Relaxed structures from a DFT study of an adatom of N on free-standing monolayer GaS

They can include metastable forms and reference structures, such as a clean host or a free molecule. Learned potentials proposed many of the starting structures, and made any amorphous part.

A slab (Ga128NS128, net moment 1 μB), relaxed in r2SCAN+rVV10:
257
Lattice="28.617 0 0 -14.3085 24.783 0 0 0 21" pbc="T T F"
S 7.137 2.065 8.019
S 10.72 2.067 7.984
S 14.299 2.067 7.965
S 17.875 2.067 7.962
S 21.449 2.068 7.97
S 25.022 2.067 7.989
S 1.783 5.133 8.044
S 5.35 5.135 8.036
S -1.795 5.179 7.975
S 8.928 5.158 8.001
S 12.505 5.165 7.977
S 16.083 5.168 7.963
S 19.66 5.169 7.957
S 23.239 5.171 7.965
S 0.004 8.249 7.998
S 3.575 8.24 8.008
S 7.145 8.245 8.005
S -3.582 8.274 7.959
S 10.719 8.259 7.988
S 14.295 8.265 7.972
S 17.872 8.267 7.959
S 21.452 8.269 7.953
S 1.796 11.348 7.986
S 5.367 11.347 7.994
S -5.366 11.365 7.953
S -1.781 11.355 7.97
S 8.938 11.353 7.992
S 12.511 11.361 7.983
S 16.086 11.365 7.968
S 19.666 11.366 7.956
S -7.15 14.457 7.955
S -3.567 14.454 7.961
S 0.012 14.451 7.971
S 3.588 14.45 7.983
S 7.161 14.455 7.991
S 10.732 14.46 7.994
S 14.302 14.463 7.985
S 17.879 14.463 7.969
S -1.775 17.55 7.966
S 1.802 17.55 7.974
S -8.932 17.551 7.965
S -5.354 17.551 7.966
S 5.379 17.554 7.986
S 8.954 17.562 8.001
S 12.524 17.566 8.01
S 16.091 17.564 7.994
S -3.566 20.649 7.971
S 0.012 20.648 7.967
S -10.721 20.655 8.016
S -7.145 20.65 7.989
S 3.589 20.65 7.976
S 7.168 20.657 7.998
S 10.747 20.669 8.028
S 14.307 20.667 8.037
S -5.358 23.746 7.978
S -1.782 23.748 7.964
S 1.792 23.748 7.963
S 5.366 23.75 7.974
S 8.946 23.755 8.002
S -0.018 2.044 8.115
S 3.556 2.029 8.107
S -12.546 23.762 8.137
S -8.95 23.75 8.061
S 12.541 23.777 8.101
Ga 14.314 0.001 9.038
Ga 17.883 0.004 9.04
Ga 12.515 3.099 9.049
Ga 16.088 3.102 9.037
Ga 19.66 3.106 9.037
Ga 23.23 3.109 9.049
Ga 14.298 6.199 9.044
Ga 17.873 6.202 9.033
Ga 21.447 6.206 9.031
Ga 25.024 6.213 9.038
Ga -1.793 9.292 9.049
Ga 16.087 9.298 9.04
Ga 19.663 9.3 9.029
Ga 23.242 9.302 9.028
Ga -7.157 12.392 9.028
Ga -3.575 12.388 9.035
Ga 0.006 12.387 9.05
Ga 17.879 12.394 9.038
Ga -8.937 15.482 9.036
Ga -5.358 15.482 9.034
Ga -1.779 15.484 9.04
Ga -7.142 18.575 9.047
Ga -3.563 18.58 9.041
Ga 0.012 18.583 9.043
Ga -1.775 21.683 9.041
Ga 1.798 21.685 9.043
Ga -3.564 24.78 9.047
Ga 7.184 0 9.079
Ga 21.453 0.008 9.055
Ga 25.017 0.021 9.102
Ga 5.36 3.081 9.133
Ga 8.938 3.096 9.076
Ga 26.778 3.133 9.079
Ga -0.013 6.189 9.085
Ga 3.567 6.184 9.104
Ga 7.143 6.183 9.088
Ga 10.722 6.194 9.063
Ga 1.789 9.287 9.071
Ga 5.36 9.285 9.076
Ga 8.935 9.288 9.069
Ga 12.511 9.295 9.055
Ga 3.58 12.386 9.062
Ga 7.153 12.388 9.066
Ga 10.727 12.392 9.064
Ga 14.302 12.395 9.053
Ga 1.797 15.485 9.05
Ga 5.372 15.488 9.061
Ga 8.945 15.492 9.069
Ga 12.519 15.493 9.071
Ga 16.095 15.491 9.056
Ga -10.718 18.569 9.055
Ga 3.586 18.586 9.053
Ga 7.161 18.59 9.069
Ga 10.736 18.595 9.087
Ga 14.311 18.592 9.092
Ga -8.922 21.667 9.092
Ga -5.349 21.681 9.055
Ga 5.371 21.689 9.057
Ga 8.946 21.696 9.087
Ga 12.522 21.696 9.13
Ga 16.106 21.657 9.116
Ga 1.77 3.091 9.166
Ga -10.734 24.75 9.173
Ga 28.603 0.009 9.265
Ga 14.324 0.002 11.475
Ga 17.877 0.006 11.477
Ga 21.429 0.012 11.492
Ga 24.969 0.031 11.536
Ga 8.948 3.098 11.514
Ga 12.523 3.101 11.486
Ga 16.089 3.104 11.474
Ga 19.651 3.111 11.474
Ga 23.208 3.121 11.487
Ga 26.723 3.209 11.501
Ga -0.022 6.204 11.526
Ga 3.566 6.193 11.541
Ga 7.146 6.184 11.526
Ga 10.728 6.196 11.501
Ga 14.302 6.2 11.482
Ga 17.872 6.204 11.471
Ga 21.437 6.213 11.468
Ga 24.998 6.248 11.475
Ga -1.799 9.302 11.487
Ga 1.787 9.296 11.508
Ga 5.361 9.291 11.514
Ga 8.937 9.289 11.506
Ga 12.515 9.295 11.492
Ga 16.089 9.297 11.478
Ga 19.661 9.301 11.467
Ga 23.232 9.314 11.465
Ga -3.577 12.39 11.472
Ga 0.003 12.391 11.487
Ga 3.579 12.39 11.499
Ga 7.153 12.39 11.504
Ga 10.729 12.391 11.501
Ga 14.305 12.392 11.49
Ga 17.881 12.39 11.475
Ga 21.461 12.388 11.465
Ga -8.926 15.464 11.473
Ga -5.353 15.474 11.471
Ga -1.778 15.483 11.477
Ga 1.796 15.486 11.488
Ga 5.369 15.489 11.498
Ga 8.943 15.491 11.507
Ga 12.521 15.491 11.508
Ga 16.098 15.484 11.494
Ga -10.689 18.524 11.488
Ga -7.125 18.556 11.486
Ga -3.555 18.574 11.478
Ga 0.014 18.582 11.48
Ga 3.583 18.586 11.49
Ga 7.156 18.589 11.507
Ga 10.732 18.592 11.524
Ga 14.315 18.594 11.531
Ga -12.443 21.588 11.543
Ga -8.873 21.639 11.527
Ga -5.323 21.671 11.493
Ga -1.764 21.68 11.479
Ga 1.798 21.685 11.48
Ga 5.364 21.689 11.495
Ga 8.936 21.696 11.525
Ga -7.049 24.78 11.51
Ga -3.532 24.779 11.484
Ga 1.741 3.091 11.599
Ga 5.352 3.073 11.572
Ga 12.516 21.706 11.565
Ga -10.554 24.739 11.617
Ga 28.478 0.12 11.723
S 19.655 5.176 12.547
S 23.219 5.193 12.548
S 17.877 8.267 12.547
S 21.447 8.276 12.542
S -5.372 11.369 12.546
S 19.672 11.362 12.544
S -7.14 14.442 12.548
S -3.567 14.45 12.549
S 7.179 2.051 12.607
S 10.747 2.058 12.567
S 14.311 2.065 12.554
S 17.871 2.072 12.551
S 21.425 2.082 12.56
S 24.976 2.109 12.59
S -0.159 2.259 12.637
S 1.773 5.185 12.623
S 5.358 5.154 12.616
S 8.948 5.161 12.589
S 12.521 5.163 12.565
S 16.09 5.168 12.551
S -1.859 5.253 12.592
S -3.608 8.301 12.557
S -0.013 8.28 12.576
S 3.573 8.269 12.595
S 7.151 8.257 12.588
S 10.731 8.261 12.575
S 14.306 8.263 12.559
S -1.792 11.366 12.557
S 1.787 11.365 12.573
S 5.365 11.36 12.58
S 8.941 11.357 12.577
S 12.52 11.358 12.569
S 16.096 11.359 12.556
S 0.006 14.455 12.559
S 3.579 14.457 12.57
S 7.154 14.456 12.577
S 10.732 14.455 12.579
S 14.312 14.453 12.573
S 17.894 14.45 12.553
S -8.902 17.509 12.565
S -5.336 17.532 12.554
S -1.771 17.545 12.554
S 16.115 17.544 12.577
S 1.796 17.551 12.561
S 5.366 17.553 12.573
S 8.94 17.553 12.587
S 12.523 17.552 12.594
S -10.638 20.551 12.596
S -7.088 20.61 12.58
S -3.54 20.635 12.558
S 0.017 20.646 12.555
S 3.578 20.651 12.563
S 7.144 20.654 12.581
S 10.72 20.651 12.608
S 14.323 20.658 12.622
S -8.76 23.702 12.628
S -5.285 23.731 12.582
S -1.755 23.743 12.558
S 1.792 23.75 12.555
S 5.342 23.756 12.566
S 8.882 23.764 12.596
S 3.559 2.026 12.662
S 12.387 23.758 12.665
S -12.012 23.388 12.979
N -13.138 24.537 13.047

A slab (Ga72NS72, charge -1), relaxed in rev-vdW-DF2:
145
Lattice="21.6599 0 0 -10.83 18.7581 0 0 0 21" pbc="T T F"
S 7.193 2.083 7.84
S 10.81 2.09 7.802
S 14.425 2.091 7.799
S 18.04 2.09 7.828
S -1.804 5.207 7.821
S 9.006 5.215 7.826
S 12.615 5.222 7.801
S 16.231 5.22 7.799
S -3.605 8.338 7.793
S 0.012 8.319 7.832
S 3.616 8.322 7.842
S 7.218 8.338 7.844
S 10.817 8.351 7.826
S 14.425 8.352 7.803
S -5.405 11.463 7.798
S -1.788 11.453 7.809
S 1.823 11.453 7.824
S 5.431 11.466 7.842
S 12.623 11.488 7.841
S -3.598 14.583 7.822
S 0.017 14.58 7.809
S 3.632 14.588 7.831
S -1.8 17.707 7.797
S 1.806 17.711 7.793
S 5.419 17.716 7.821
S 3.582 2.062 7.903
S 1.799 5.175 7.88
S 5.402 5.192 7.862
S 9.035 11.485 7.862
S -7.212 14.6 7.859
S 7.248 14.613 7.88
S 10.835 14.625 7.904
S -5.42 17.704 7.859
S -0.013 2.026 7.996
S -9.049 17.73 8.024
S 9.069 17.757 7.996
Ga 10.831 -0.002 8.884
Ga 14.435 0.004 8.891
Ga 9.005 3.124 8.912
Ga 12.618 3.133 8.889
Ga 16.231 3.134 8.899
Ga -0.007 6.235 8.941
Ga 7.205 6.249 8.934
Ga 10.815 6.262 8.908
Ga 14.426 6.264 8.889
Ga 18.044 6.255 8.891
Ga -5.413 9.379 8.885
Ga -1.801 9.368 8.901
Ga 1.812 9.369 8.923
Ga 5.415 9.38 8.933
Ga 9.021 9.394 8.935
Ga 12.627 9.398 8.913
Ga -7.205 12.505 8.914
Ga -3.599 12.494 8.901
Ga 0.014 12.497 8.904
Ga 3.622 12.504 8.923
Ga -5.398 15.622 8.945
Ga -1.79 15.628 8.9
Ga 1.817 15.633 8.901
Ga 5.426 15.646 8.941
Ga -3.602 18.745 8.913
Ga 18.025 0.021 8.959
Ga 1.792 3.104 9.026
Ga 5.386 3.104 8.969
Ga 19.824 3.138 8.959
Ga 3.6 6.238 8.951
Ga 7.228 12.521 8.952
Ga 10.835 12.542 8.97
Ga 9.038 15.655 9.028
Ga -9.001 15.615 9.052
Ga -7.193 18.746 9.051
Ga -10.813 18.748 9.263
Ga 14.403 0.007 11.348
Ga 12.611 3.137 11.347
Ga 14.418 6.268 11.347
Ga 18.025 6.282 11.349
Ga -5.406 9.369 11.343
Ga 0.013 18.755 11.342
Ga 17.945 0.027 11.406
Ga 5.365 3.078 11.431
Ga 9.004 3.123 11.371
Ga 16.21 3.146 11.358
Ga 19.778 3.204 11.406
Ga -0.014 6.246 11.403
Ga 3.6 6.242 11.41
Ga 7.203 6.245 11.394
Ga 10.814 6.262 11.367
Ga -1.799 9.367 11.361
Ga 1.812 9.372 11.382
Ga 5.414 9.38 11.392
Ga 9.024 9.398 11.394
Ga 12.627 9.399 11.371
Ga -7.167 12.461 11.367
Ga -3.582 12.476 11.361
Ga 0.019 12.494 11.363
Ga 3.62 12.503 11.382
Ga 7.224 12.52 11.411
Ga 10.848 12.573 11.432
Ga -5.341 15.589 11.407
Ga -1.765 15.622 11.361
Ga 1.818 15.632 11.361
Ga 5.414 15.647 11.403
Ga -3.546 18.735 11.366
Ga 1.761 3.1 11.486
Ga -8.879 15.607 11.521
Ga 9.027 15.685 11.487
Ga -7.126 18.646 11.521
Ga 21.556 0.061 11.786
S 10.821 2.082 12.441
S 14.402 2.097 12.439
S 12.621 5.219 12.445
S 16.215 5.237 12.439
S -3.617 8.347 12.45
S 14.437 8.345 12.441
S 1.792 17.717 12.449
S 7.227 2.062 12.472
S 17.975 2.127 12.486
S 1.797 5.232 12.512
S 5.409 5.197 12.492
S 9.021 5.208 12.467
S -1.867 5.289 12.489
S 0.001 8.343 12.469
S 3.613 8.339 12.485
S 7.22 8.337 12.479
S 10.83 8.341 12.467
S -5.37 11.414 12.458
S -1.778 11.444 12.453
S 1.815 11.458 12.467
S 5.414 11.46 12.485
S 9.034 11.476 12.493
S 12.657 11.469 12.473
S -7.07 14.458 12.523
S -3.529 14.543 12.466
S 0.031 14.575 12.453
S 3.605 14.586 12.469
S 7.198 14.587 12.513
S -5.228 17.653 12.523
S -1.74 17.702 12.457
S 5.316 17.731 12.488
S 3.584 2.045 12.555
S -0.137 2.286 12.586
S 10.852 14.632 12.555
S 8.783 17.734 12.587
S -8.538 17.436 12.949
N -9.903 18.221 13.207

A slab (Ga128NS128, charge -1), relaxed in r2SCAN+rVV10:
257
Lattice="28.617 0 0 -14.3085 24.783 0 0 0 21" pbc="T T F"
S 14.29 2.07 7.816
S 17.872 2.07 7.81
S 21.454 2.069 7.837
S 12.494 5.171 7.842
S 16.074 5.174 7.814
S 19.658 5.173 7.809
S 23.244 5.169 7.837
S -3.574 8.264 7.832
S 14.285 8.274 7.838
S 17.865 8.275 7.813
S 21.452 8.271 7.81
S -1.773 11.347 7.84
S -5.362 11.362 7.81
S 16.078 11.378 7.841
S 19.661 11.373 7.815
S -3.562 14.449 7.82
S 0.021 14.443 7.838
S -7.149 14.458 7.816
S 17.872 14.476 7.85
S -5.353 17.549 7.831
S -1.77 17.544 7.823
S 1.811 17.544 7.838
S -8.935 17.556 7.85
S -3.566 20.645 7.831
S 0.015 20.644 7.82
S 3.595 20.646 7.839
S -1.787 23.746 7.817
S 1.788 23.746 7.81
S 5.364 23.747 7.832
S 7.123 2.06 7.913
S 10.707 2.068 7.851
S 25.034 2.069 7.891
S 5.345 5.133 7.937
S -1.787 5.16 7.884
S 8.918 5.158 7.886
S 0.009 8.238 7.889
S 3.576 8.233 7.907
S 7.143 8.246 7.901
S 10.712 8.264 7.871
S 1.803 11.339 7.87
S 5.373 11.345 7.887
S 8.941 11.36 7.889
S 12.507 11.373 7.871
S 3.597 14.445 7.864
S 7.17 14.457 7.887
S 10.739 14.474 7.899
S 14.3 14.481 7.884
S 5.39 17.551 7.869
S 8.966 17.569 7.905
S 12.535 17.587 7.936
S 16.086 17.585 7.912
S -7.148 20.649 7.876
S -10.728 20.665 7.942
S 7.179 20.656 7.888
S -8.952 23.741 7.943
S -5.363 23.743 7.85
S 8.946 23.751 7.884
S 3.546 2.035 7.991
S 1.78 5.121 7.957
S 10.763 20.681 7.957
S 14.319 20.694 7.99
S -0.014 2.014 8.068
S -12.543 23.764 8.114
S 12.557 23.789 8.068
Ga 14.308 0 8.884
Ga 17.88 0.004 8.887
Ga 21.453 0.006 8.922
Ga 12.504 3.099 8.907
Ga 16.082 3.104 8.883
Ga 19.659 3.106 8.888
Ga 23.238 3.106 8.929
Ga 10.712 6.194 8.94
Ga 14.29 6.203 8.902
Ga 17.869 6.205 8.882
Ga 21.449 6.205 8.888
Ga 25.03 6.202 8.922
Ga -1.788 9.284 8.926
Ga 12.505 9.302 8.933
Ga 16.082 9.306 8.902
Ga 19.662 9.304 8.882
Ga 23.246 9.297 8.887
Ga -7.154 12.392 8.884
Ga -3.571 12.383 8.894
Ga 0.01 12.38 8.922
Ga 3.584 12.382 8.948
Ga 14.3 12.41 8.939
Ga 17.877 12.405 8.906
Ga -8.934 15.489 8.909
Ga -5.355 15.481 8.893
Ga -1.774 15.48 8.898
Ga 1.803 15.481 8.919
Ga 5.377 15.488 8.947
Ga -7.141 18.577 8.927
Ga -3.561 18.578 8.899
Ga 0.016 18.58 8.898
Ga 3.592 18.585 8.921
Ga -5.35 21.679 8.927
Ga -1.775 21.681 8.893
Ga 1.799 21.684 8.894
Ga 5.374 21.69 8.926
Ga -3.572 24.776 8.91
Ga 25.009 0.023 9.012
Ga 5.335 3.068 9.035
Ga 8.922 3.088 8.957
Ga 26.793 3.113 9.012
Ga -0.011 6.177 8.992
Ga 3.563 6.173 9.01
Ga 7.134 6.178 8.984
Ga 1.79 9.278 8.963
Ga 5.358 9.28 8.973
Ga 8.93 9.291 8.961
Ga 7.155 12.391 8.962
Ga 10.728 12.403 8.96
Ga 8.95 15.502 8.972
Ga 12.525 15.515 8.982
Ga 16.095 15.512 8.956
Ga -10.711 18.585 8.967
Ga 7.168 18.594 8.962
Ga 10.743 18.611 9.009
Ga 14.319 18.629 9.034
Ga -8.924 21.674 9.003
Ga 8.954 21.704 8.992
Ga -7.142 24.767 8.968
Ga 1.773 3.072 9.094
Ga -12.495 21.669 9.124
Ga 12.535 21.711 9.094
Ga -10.705 24.769 9.125
Ga -14.303 24.78 9.308
Ga 14.318 0 11.321
Ga 17.863 0.007 11.324
Ga 12.514 3.098 11.343
Ga 16.082 3.106 11.319
Ga 19.644 3.113 11.325
Ga 14.296 6.201 11.339
Ga 17.867 6.207 11.319
Ga 21.435 6.214 11.325
Ga 16.086 9.302 11.339
Ga 19.66 9.304 11.319
Ga 23.234 9.31 11.324
Ga -7.15 12.384 11.32
Ga -3.572 12.385 11.331
Ga 17.883 12.397 11.342
Ga -8.913 15.458 11.345
Ga -5.344 15.468 11.33
Ga -1.772 15.479 11.335
Ga -3.546 18.57 11.336
Ga 0.018 18.579 11.335
Ga -1.759 21.678 11.331
Ga 1.797 21.685 11.331
Ga -3.535 24.773 11.346
Ga 21.403 0.012 11.358
Ga 24.922 0.032 11.437
Ga 8.933 3.086 11.394
Ga 23.208 3.123 11.366
Ga 26.742 3.184 11.437
Ga -0.024 6.195 11.432
Ga 3.562 6.183 11.446
Ga 7.136 6.175 11.421
Ga 10.72 6.192 11.377
Ga 25 6.241 11.358
Ga -1.798 9.297 11.364
Ga 1.786 9.29 11.4
Ga 5.359 9.287 11.41
Ga 8.934 9.29 11.398
Ga 12.512 9.299 11.37
Ga 0.005 12.387 11.359
Ga 3.579 12.388 11.385
Ga 7.153 12.392 11.399
Ga 10.73 12.401 11.398
Ga 14.306 12.404 11.376
Ga 1.798 15.484 11.356
Ga 5.37 15.489 11.385
Ga 8.945 15.498 11.409
Ga 12.529 15.516 11.42
Ga 16.103 15.504 11.393
Ga -10.664 18.529 11.397
Ga -7.113 18.55 11.364
Ga 3.584 18.585 11.358
Ga 7.156 18.592 11.399
Ga 10.735 18.607 11.445
Ga -8.859 21.637 11.44
Ga -5.312 21.668 11.365
Ga 5.358 21.692 11.364
Ga 8.931 21.706 11.431
Ga -7.07 24.754 11.398
Ga 5.318 3.042 11.474
Ga 1.738 3.067 11.532
Ga 14.333 18.657 11.473
Ga 12.521 21.744 11.531
Ga -12.365 21.649 11.566
Ga -10.623 24.667 11.566
Ga 28.512 0.06 11.797
S 10.75 2.054 12.431
S 14.308 2.064 12.401
S 17.859 2.075 12.396
S 21.405 2.088 12.421
S 12.523 5.16 12.427
S 16.087 5.168 12.399
S 19.645 5.18 12.397
S 23.203 5.202 12.421
S -3.614 8.305 12.428
S 14.308 8.262 12.423
S 17.876 8.268 12.399
S 21.442 8.28 12.396
S -5.369 11.365 12.403
S -1.792 11.367 12.425
S 16.101 11.358 12.426
S 19.675 11.36 12.4
S -7.124 14.427 12.411
S -3.558 14.444 12.407
S 17.905 14.447 12.43
S 0.007 14.454 12.425
S 3.576 14.458 12.45
S -5.315 17.518 12.418
S -1.762 17.539 12.411
S 1.795 17.55 12.425
S -3.52 20.627 12.418
S 0.021 20.643 12.407
S 3.568 20.652 12.425
S -1.748 23.739 12.411
S 1.782 23.751 12.403
S 5.31 23.761 12.428
S 7.176 2.038 12.488
S 24.948 2.118 12.492
S 5.359 5.147 12.511
S 1.77 5.191 12.53
S 8.949 5.154 12.471
S -1.87 5.26 12.493
S -0.018 8.286 12.467
S 3.571 8.271 12.492
S 7.152 8.256 12.48
S 10.734 8.258 12.455
S 1.785 11.367 12.455
S 5.364 11.362 12.472
S 8.943 11.359 12.47
S 12.524 11.359 12.454
S 7.151 14.457 12.471
S 10.735 14.462 12.479
S 14.319 14.455 12.469
S -8.871 17.481 12.452
S 16.131 17.549 12.486
S 5.357 17.554 12.455
S 8.931 17.554 12.491
S 12.53 17.568 12.51
S -10.569 20.508 12.538
S -7.051 20.593 12.462
S 7.123 20.656 12.467
S 10.697 20.654 12.529
S -8.736 23.682 12.538
S -5.266 23.725 12.453
S 8.818 23.772 12.493
S 3.552 2.019 12.581
S -0.15 2.266 12.599
S 14.335 20.697 12.58
S 12.27 23.78 12.599
S -12.026 23.465 12.952
N -13.386 24.248 13.191
